Compound  System  Theory  Remark  Et − EV (+1/0, m-HfO₂) [eV]  Et − EV (0/-1, m-HfO₂) [eV]  Et − EV (-1/-2, m-HfO₂) [eV]
interstitial oxygen close to the interface of m-HfO₂(001) with amorphous SiO₂  5.1 Å into the monoclinic HfO2 from interface 2, bonded to 3 Hf + 1 O at charge +2, bonded to 3 Hf at charge -2  HISS  one site in one model; a metastable level in HSE06; the defect moves or rebonds away from this site; the same calculation in HSE06 missed its lab check  1.15  2.72  2.05